beta-Si3N4, Zr_Si defect, charge -1, spin 1/2, about Cs symmetry, nucleus: Si with 4 N at 1.73 to 1.74 Å, 4.59 Å from the atom with the most spin by HSE (remark: the isotropic part lacks core polarization) → smallest-magnitude principal value of the ²⁹Si hyperfine tensor -47.2 MHz, ²⁹Si principal hyperfine coupling constant (intermediate in magnitude) -47.4 MHz, ²⁹Si principal hyperfine coupling constant of largest magnitude -55.8 MHz
α-quartz SiO2, Fe_i defect, charge +2, spin 2, about C1 symmetry, nucleus: Si with 4 O at 1.60 to 1.68 Å, 3.6 Å from the atom with the most spin by HSE (remark: the isotropic part lacks core polarization) → smallest-magnitude principal value of the ²⁹Si hyperfine tensor -0.76 MHz, ²⁹Si principal hyperfine coupling constant (intermediate in magnitude) -0.90 MHz, ²⁹Si principal hyperfine coupling constant of largest magnitude -1.93 MHz
diamond cubic Si (space group Fd-3m), Ag_Si defect, charge 0, spin 1/2, about Cs symmetry, nucleus: Si with 4 Si at 2.34 to 2.36 Å, 6.73 Å from the atom with the most spin, mean of 3 alike by HSE (remark: not the lowest state that a search found; not HSE06's ground state; may be spin-contaminated; sensitive to the k-mesh; rough, as it's sensitive to the k-mesh; the isotropic part lacks core polarization) → smallest-magnitude principal value of the ²⁹Si hyperfine tensor 14.2 MHz, ²⁹Si principal hyperfine coupling constant (intermediate in magnitude) 14.9 MHz, ²⁹Si principal hyperfine coupling constant of largest magnitude 26.5 MHz
4H-SiC (space group P63mc), W_Si defect, 4H polytype, charge +1, spin 1/2, on the quasi-cubic site of Si, about Cs symmetry, nucleus: Si with 4 C at 1.87 to 1.88 Å, 3.14 Å from the atom with the most spin, mean of 2 alike by HSE (remark: the isotropic part lacks core polarization) → smallest-magnitude principal value of the ²⁹Si hyperfine tensor -51.5 MHz, ²⁹Si principal hyperfine coupling constant (intermediate in magnitude) -51.7 MHz, ²⁹Si principal hyperfine coupling constant of largest magnitude -63.2 MHz